Computed values

As3Sc4Se in No. 221 was studied in BEEF-vdW, where its density of states within about 0.4 eV of the Fermi energy equals 0.280 states/eV per atom. An Al dopant on a Co site (AlCo) in B20 CoSi in No. 198 (12.5% Al-doped) was studied in GGA-PBEsol, where its calculated ε(lowest unoccupied) − ε(highest occupied) equals 0.000 eV. Within GGA-PBEsol, the (10-10) surface of KFeMo2O8 in P-3m1 (14.8 Å film) is found to have an ionisation energy of 5.44 eV. The neutral F interstitial (F_i) in Ba4P2S in No. 141 (28-atom supercell) was studied in DD-r2SCANH, where its net spin magnetization integrated over the cell equals 1 Bohr magnetons. Within GGA-PBEsol, CaGaInMg5 in No. 15 is found to have a crystallographic density Dx of 3.087 g/cc, a mean NN distance of 2.905 Å and an average distance from Ga to its 9 nearest neighbors of 2.966 Å. Within HSE06, the neutral Mg vacancy (VMg) in MgP2Pd5Y in No. 123 (36-atom supercell) is found to have a density of states within about 0.4 eV of the Fermi energy of 0.194 states/eV per atom. Within r²SCAN, AsLa4PSb2 in No. 65 is found to have a crystallographic density Dx of 5.845 g/cc, a mean NN distance of 3.167 Å, a cell parameter a of 8.990 Å, a unit-cell parameter b of 12.73 Å, a c of 4.495 Å and an average distance from As to its 6 nearest neighbors of 3.203 Å. Y substituting for Sr in Sr2CaAg2 in P4/mbm (1 in 12) was studied in r²SCAN, where its density of states within about 0.4 eV of the Fermi energy equals 0.686 states/eV per atom. A neutral F interstitial in KSnFBr2 in P21/m (30-atom cell, from the pure elements) was studied in rVV10, where its energy of formation equals -1.46 eV. Within DD-RSH-CAM, ordered Hf0.25Ti0.75O2 in No. 8 is found to have a calculated largest gap near EF of 5.056 eV and a calculated ε(lowest unoccupied) − ε(highest occupied) of 5.056 eV. Within BEEF-vdW, a Sn dopant on a vanadium site (Sn_V) in Mg3O8V2 in No. 64 (site fraction 1/4) (remark: doubtful: it includes the strain energy of another functional's geometry) is found to have a substitution energy E_sub of 5.59 eV. AgBi2ClS3 in No. 11 was studied in LDA (remark: doubtful: it includes the strain energy of another functional's geometry), where its E_form equals -0.61 eV per atom. Within HSE06, a (010)-oriented surface of KNaPdS2 in No. 36 (5.5-Å-thick slab) is found to have an EA of 1.43 eV. A neutral Mg antisite on the Sn site (MgSn) in MgO4SnZn in No. 74 (28-site supercell, all Δμ = 0 relative to the elemental phases) was studied in LDA (remark: doubtful: it includes the strain energy of another functional's geometry), where its energy of formation equals 1.08 eV. A neutral Sc antisite on the Pt site (ScPt) in AuPt2Sc3 in No. 123 (24-atom supercell) was studied in r²SCAN (remark: doubtful: the average over energy may be far from the value at the Fermi level itself, and can even change the other way), where its density of states within about 0.4 eV of the Fermi energy equals 0.650 states/eV per atom. Rh substituting for Sn in alpha-SnS in Pnma (1 in 16) was studied in LDA (remark: doubtful: it includes the strain energy of another functional's geometry), where its substitution energy E_sub equals 1.37 eV.